DFT results

| Compound | Space group | Method | Volume [Å³ per atom] |
|---|---|---|---|
| triclinic CoAgCaF6 | P-1 | r²SCAN+U | 13.3 |